RhTaBaO6(11-20) surface (space group P312), 7.9 Å film / r²SCAN / average nearest-neighbour interatomic distance: 1.935 Å / z_max − z_min of the slab's atomic positions: 7.782 Å / smallest interatomic separation: 1.705 Å
CrW(110) surface (space group Pm-3m), 10.6 Å film / r²SCAN / average nearest-neighbour interatomic distance: 2.549 Å / z_max − z_min of the slab's atomic positions: 8.413 Å / smallest interatomic separation: 2.509 Å